Computed values

Crystal & Case & Functional & Remark & Result \\
\hline
amorphous Ga-Zn oxide (Ga:Zn = 1:1) & Zn atom (neighbours O at 1.92, 1.93, 1.97 and 2.02 Å; nearest metal Ga at 2.93 Å; 4.9 Å from the defect) at an O vacancy holding one H (charge 0; as H on metal; the missing O was bonded to 2 Ga and 1 Zn; nearest metals Ga at 1.9 Å, Ga at 1.9 Å, Zn at 2.0 Å, Ga at 3.6 Å and Ga at 3.6 Å) & LAK on r2SCAN geometries & a learned potential made the glass; it may ionize in a larger cell; this form is never the stable one in HSE06 & s-orbital spin population in the atom's PAW sphere 0.003 electrons; p-orbital spin population in the atom's PAW sphere 0.003 electrons; n$_d$↑ − n$_d$↓ in the atom's PAW sphere 0.002 electrons \\
a-InGaZnO$_4$ at a low density of 5.24 g/cm³ & In atom (neighbours O at 2.13, 2.14, 2.15 and 2.33 Å; nearest metal Ga at 3.05 Å; 3.02 Å from the defect) with the most spin in its sphere at an O vacancy holding two H (charge +1; as one H on metal and a hydroxyl; the missing O was bonded to 1 In, 1 Ga and 1 Zn; nearest metals Ga at 1.7 Å, Zn at 2.0 Å, Zn at 2.9 Å, In at 3.0 Å and In at 3.6 Å) & r2SCAN meta-GGA & a learned potential made the glass & s-orbital spin population in the atom's PAW sphere 0.156 electrons; p-orbital spin population in the atom's PAW sphere 0.061 electrons; n$_d$↑ − n$_d$↓ in the atom's PAW sphere 0.001 electrons \\
amorphous In-Ga-Zn oxide (In:Ga:Zn = 1:1:2) & In atom (neighbours O at 2.04, 2.06, 2.09, 2.21 and 2.42 Å; nearest metal Zn at 3.10 Å; 2.66 Å from the defect) at interstitial H (charge 0; as H on metal; nearest metals Zn at 1.7 Å, Zn at 2.3 Å, In at 2.7 Å, Ga at 2.7 Å and Zn at 3.0 Å) & LAK on r2SCAN geometries & a learned potential made the glass; this form is never the stable one in HSE06 & s-orbital spin population in the atom's PAW sphere -0.003 electrons; p-orbital spin population in the atom's PAW sphere -0.003 electrons; n$_d$↑ − n$_d$↓ in the atom's PAW sphere 0.001 electrons \\
a-In–Ga–Zn–O with cation ratio In:Ga:Zn = 1:3:6 & Zn atom (neighbours O at 1.94, 2.00 and 2.03 Å; nearest metal Zn at 2.84 Å; 1.81 Å from the defect) with the most spin in its sphere at an O vacancy (charge +1; the missing O was bonded to 4 Zn; nearest metals Zn at 1.8 Å, Zn at 2.1 Å, Zn at 2.7 Å, Zn at 2.8 Å and Ga at 3.5 Å) & LAK on r2SCAN geometries & a learned potential made the glass; this form is never the stable one in HSE06 & s-orbital spin population in the atom's PAW sphere 0.083 electrons; p-orbital spin population in the atom's PAW sphere 0.063 electrons; n$_d$↑ − n$_d$↓ in the atom's PAW sphere -0.005 electrons \\
amorphous Ga-Zn-O with Ga:Zn = 2:1 & O atom (neighbours Ga at 1.84 Å (which has 4 O), Ga at 1.85 Å (3 O), Zn at 1.97 Å (4 O); 2.59 Å from the defect) at an O vacancy (charge +1; the missing O was bonded to 2 Ga and 1 Zn; nearest metals Ga at 1.8 Å, Zn at 2.4 Å, Ga at 3.0 Å, Ga at 3.1 Å and Ga at 3.2 Å) & r2SCAN meta-GGA & a learned potential made the glass; this form is never the stable one in HSE06 & s-orbital spin population in the atom's PAW sphere 0.007 electrons; p-orbital spin population in the atom's PAW sphere 0.059 electrons \\
amorphous Ga-Zn oxide (Ga:Zn = 1:5) & Zn atom (neighbours O at 1.93, 1.98, 2.02 and 2.07 Å; nearest metal Zn at 2.77 Å; 5.26 Å from the defect) at an O vacancy (charge +1; the missing O was bonded to 4 Zn; nearest metals Zn at 1.7 Å, Zn at 1.9 Å, Zn at 2.1 Å, Zn at 2.5 Å and Zn at 3.4 Å) & HSE06 on r2SCAN geometries & a learned potential made the glass; this form is never the stable one in HSE06 & s-orbital spin population in the atom's PAW sphere 0.001 electrons; p-orbital spin population in the atom's PAW sphere 0.002 electrons; n$_d$↑ − n$_d$↓ in the atom's PAW sphere 0.001 electrons \\
a-In–Ga–Zn–O with cation ratio In:Ga:Zn = 1:4:1 & O atom (neighbours Ga at 1.83 Å (which has 4 O), Ga at 1.86 Å (3 O), Zn at 1.86 Å (4 O); 3.09 Å from the defect) at an O vacancy (charge +1; the missing O was bonded to 2 Ga and 1 Zn; nearest metals Zn at 1.8 Å, Ga at 1.8 Å, Ga at 2.3 Å, Zn at 3.5 Å and In at 3.6 Å) & r2SCAN meta-GGA & a learned potential made the glass; this form is never the stable one in HSE06 & s-orbital spin population in the atom's PAW sphere 0.007 electrons; p-orbital spin population in the atom's PAW sphere 0.050 electrons \\
a-In–Ga–Zn–O with cation ratio In:Ga:Zn = 1:1:4 & Ga atom (neighbours O at 1.85, 1.86 and 1.87 Å; nearest metal Zn at 2.90 Å; 1.76 Å from the defect) with the most spin in its sphere at an O vacancy holding one H (charge 0; as H on metal; the missing O was bonded to 1 Ga and 2 Zn; nearest metals Ga at 1.8 Å, Zn at 1.9 Å, Zn at 2.1 Å, Zn at 3.2 Å and Zn at 3.2 Å) & HSE06 on r2SCAN geometries & a learned potential made the glass; this form is never the stable one in HSE06 & s-orbital spin population in the atom's PAW sphere 0.103 electrons; p-orbital spin population in the atom's PAW sphere 0.113 electrons; n$_d$↑ − n$_d$↓ in the atom's PAW sphere 0.009 electrons \\
amorphous In-Ga-O with In:Ga = 1:5 & In atom (neighbours O at 2.08, 2.09, 2.14, 2.19 and 2.43 Å; nearest metal Ga at 3.33 Å; 3.09 Å from the defect) at interstitial H (charge 0; as H on metal; nearest metals Ga at 2.1 Å, Ga at 2.2 Å, Ga at 2.9 Å, Ga at 2.9 Å and In at 3.1 Å) & LAK on r2SCAN geometries & a learned potential made the glass; the structure isn't a minimum in HSE06; this form is never the stable one in HSE06 & s-orbital spin population in the atom's PAW sphere -0.002 electrons; p-orbital spin population in the atom's PAW sphere -0.003 electrons; n$_d$↑ − n$_d$↓ in the atom's PAW sphere 0.000 electrons \\
amorphous Ga2O3 & Ga atom (neighbours O at 1.86, 1.88 and 1.88 Å; nearest metal Ga at 3.08 Å; 1.76 Å from the defect) with the most spin in its sphere at an O vacancy (charge +1; the missing O was bonded to 4 Ga; nearest metals Ga at 1.8 Å, Ga at 2.2 Å, Ga at 2.2 Å, Ga at 2.3 Å and Ga at 3.4 Å) & LAK on r2SCAN geometries & a learned potential made the glass; this form is never the stable one in HSE06 & s-orbital spin population in the atom's PAW sphere 0.157 electrons; p-orbital spin population in the atom's PAW sphere 0.129 electrons; n$_d$↑ − n$_d$↓ in the atom's PAW sphere 0.002 electrons \\
amorphous In-Zn-O with In:Zn = 1:3 & In atom (neighbours O at 2.07, 2.08, 2.15, 2.17 and 2.31 Å; nearest metal Zn at 2.92 Å; 3.84 Å from the defect) at an O vacancy (charge +1; the missing O was bonded to 2 In and 2 Zn; nearest metals In at 1.8 Å, In at 2.3 Å, Zn at 2.5 Å, Zn at 2.9 Å and Zn at 2.9 Å) & LAK on r2SCAN geometries & a learned potential made the glass; it may ionize in a larger cell; this form is never the stable one in HSE06 & s-orbital spin population in the atom's PAW sphere 0.003 electrons; p-orbital spin population in the atom's PAW sphere 0.000 electrons; n$_d$↑ − n$_d$↓ in the atom's PAW sphere 0.000 electrons \\
amorphous In2O3 & O atom (neighbours In at 2.08 Å (which has 5 O), In at 2.21 Å (6 O), In at 2.27 Å (4 O), In at 2.35 Å (6 O); 3.32 Å from the defect) at an O vacancy (charge +1; the missing O was bonded to 3 In; nearest metals In at 2.0 Å, In at 2.1 Å, In at 2.5 Å, In at 3.4 Å and In at 3.7 Å) & LAK on r2SCAN geometries & a learned potential made the glass; this form is never the stable one in HSE06 & s-orbital spin population in the atom's PAW sphere 0.004 electrons; p-orbital spin population in the atom's PAW sphere 0.064 electrons \\